Simulation summary

an NbOI2-type monolayer of NbOClBr (Cl above, Br below), in a form with the cell's two metals shifted opposite ways, on the polar form's lattice by DFT-r2SCAN (remark: not checked against measurements) -> energy relative to the polar phase 9.12 meV per 8-atom cell
monolayer TiOCl₂ in the NbOI₂ structure, in a form with no polar shift, on the polar form's lattice by DFT (LDA) (remark: not checked against measurements) -> energy relative to the polar phase 110.08 meV per 8-atom cell
an NbOI2-type monolayer of HfOBr2, in a form with no polar shift, on its own relaxed lattice by DFT-PBEsol (remark: not checked against measurements; it has no polar well) -> energy relative to the polar phase 0.0 meV per 8-atom cell
TaOClBr monolayer adopting the NbOI₂ structure, bridging Cl and Br alternating, metals dimerized across Cl, in a form with no polar shift, on the polar form's lattice by DFT-PBEsol (remark: not checked against measurements; it has no polar well) -> energy relative to the polar phase 0.0 meV per 8-atom cell
an NbOI2-type monolayer of NbOI2, at -1% biaxial strain, in a form with no polar shift, on the polar form's lattice by DFT-PBEsol (remark: not checked against measurements; it has no polar well) -> energy relative to the polar phase 0.0 meV per 8-atom cell